Relaxed structures from a DFT study of the etch step (*Ge)(*GeCl)(*Si)SiCl → (*Ge)(*Si)SiCl2 + *Ge (Cl moving from its neighbour; once the site has reacted with 1 Cl2) on bare Si0.5Ge0.5(100), with buckled dimers (p(2×2))

They can include metastable forms, forms that only their symmetry keeps from distorting, and reference structures, such as a clean host or a free molecule. Many lattices were held, and may come from another functional. Learned potentials proposed many of the starting structures, and made any amorphous part.

A slab (2 Cl, 28 Ge, 16 H and 28 Si atoms), relaxed in r2SCAN+rVV10 with the first 32 atoms held:
74
Lattice="11.0667 0 0 0 11.0667 0 0 0 25" pbc="T T F"
H 3.598 0.842 6.015
H 9.121 0.841 6.005
H 4.704 1.916 6.021
H 10.257 1.954 6.036
H 0.807 3.582 6.037
H 6.372 3.599 6.016
H 1.93 4.685 6.029
H 7.483 4.721 6.046
H 9.133 6.326 6.044
H 3.584 6.371 6
H 4.724 7.489 6.036
H 10.237 7.505 6.044
H 0.831 9.102 6.049
H 6.342 9.119 6.042
H 1.928 10.234 6.016
H 7.467 10.225 6.018
Ge 2.767 0 6.959
Ge 8.3 0 6.959
Si 0 2.767 6.959
Ge 5.533 2.767 6.959
Ge 2.767 5.533 6.959
Si 8.3 5.533 6.959
Si 0 8.3 6.959
Si 5.533 8.3 6.959
Si 1.383 1.383 8.343
Ge 6.917 1.383 8.343
Si 4.15 4.15 8.343
Ge 9.683 4.15 8.343
Si 1.383 6.917 8.343
Si 6.917 6.917 8.343
Ge 4.15 9.683 8.343
Ge 9.683 9.683 8.343
Si 2.716 2.822 9.673
Si 0.044 5.525 9.704
Ge 5.535 5.528 9.727
Ge 2.774 8.254 9.75
Si 8.242 8.318 9.686
Si 5.54 11.057 9.716
Ge 0.013 0.028 9.776
Ge 8.345 2.726 9.79
Ge 4.095 1.387 10.992
Ge 9.639 6.909 10.987
Si 6.939 4.146 11.055
Si 1.364 4.151 11.131
Si 1.42 9.671 11.074
Si 9.734 1.392 11.242
Ge 6.887 9.678 11.171
Ge 4.181 6.906 11.255
Ge 5.502 2.796 12.381
Si 8.231 5.568 12.356
Ge 11.047 8.312 12.415
Si 2.762 11.048 12.393
Si 0.063 2.764 12.567
Ge 2.732 5.477 12.647
Ge 8.359 11.039 12.634
Si 5.55 8.319 12.669
Ge 9.671 4.265 13.823
Si 1.505 1.363 13.869
Si 7.038 6.911 13.886
Si 4.045 9.716 13.893
Ge 6.891 1.438 13.963
Ge 4.142 4 14.017
Ge 1.453 7.068 14.048
Si 9.666 9.54 14.003
Si 0.66 10.397 14.63
Si 4.767 0.7 14.691
Si 10.369 6.371 14.701
Ge 7.743 3.432 15.113
Si 5.978 5.159 15.069
Ge 8.641 7.889 15.525
Ge 2.379 8.874 15.537
Ge 3.108 2.272 15.562
Cl 5.555 5.691 17.022
Cl 8.332 2.933 17.152

A slab (2 Cl, 28 Ge, 16 H and 28 Si atoms), relaxed in r2SCAN+rVV10 with the first 32 atoms held:
74
Lattice="11.0667 0 0 0 11.0667 0 0 0 25" pbc="T T F"
H 3.598 0.842 6.015
H 9.121 0.841 6.005
H 4.704 1.916 6.021
H 10.257 1.954 6.036
H 0.807 3.582 6.037
H 6.372 3.599 6.016
H 1.93 4.685 6.029
H 7.483 4.721 6.046
H 9.133 6.326 6.044
H 3.584 6.371 6
H 4.724 7.489 6.036
H 10.237 7.505 6.044
H 0.831 9.102 6.049
H 6.342 9.119 6.042
H 1.928 10.234 6.016
H 7.467 10.225 6.018
Ge 2.767 0 6.959
Ge 8.3 0 6.959
Si 0 2.767 6.959
Ge 5.533 2.767 6.959
Ge 2.767 5.533 6.959
Si 8.3 5.533 6.959
Si 0 8.3 6.959
Si 5.533 8.3 6.959
Si 1.383 1.383 8.343
Ge 6.917 1.383 8.343
Si 4.15 4.15 8.343
Ge 9.683 4.15 8.343
Si 1.383 6.917 8.343
Si 6.917 6.917 8.343
Ge 4.15 9.683 8.343
Ge 9.683 9.683 8.343
Si 2.724 2.824 9.666
Si 0.041 5.53 9.703
Ge 5.537 5.526 9.74
Si 8.243 8.306 9.682
Si 5.535 11.06 9.713
Ge 0.013 0.028 9.77
Ge 8.337 2.735 9.798
Ge 2.778 8.25 9.753
Ge 4.092 1.387 10.996
Ge 9.63 6.899 11
Si 6.937 4.146 11.091
Si 1.39 4.172 11.108
Si 1.417 9.671 11.066
Ge 6.868 9.657 11.145
Si 9.733 1.393 11.229
Ge 4.183 6.905 11.268
Ge 5.487 2.797 12.432
Si 8.23 5.564 12.414
Ge 11.051 8.307 12.406
Si 2.758 11.043 12.388
Si 0.107 2.768 12.507
Ge 8.349 11.002 12.575
Ge 2.735 5.482 12.669
Si 5.547 8.321 12.683
Si 1.512 1.393 13.832
Ge 9.79 4.231 13.851
Si 7.027 6.923 13.936
Si 4.019 9.704 13.899
Ge 6.922 1.321 14.003
Si 9.641 9.539 13.959
Ge 4.138 4.013 14.077
Ge 1.451 7.089 14.058
Ge 7.518 3.627 14.51
Si 0.604 10.456 14.548
Si 4.74 0.698 14.642
Si 10.361 6.385 14.673
Si 5.707 5.45 15.253
Ge 8.654 7.909 15.527
Ge 2.285 8.961 15.505
Ge 3.097 2.256 15.562
Cl 4.401 6.793 16.263
Cl 6.585 4.689 17.049
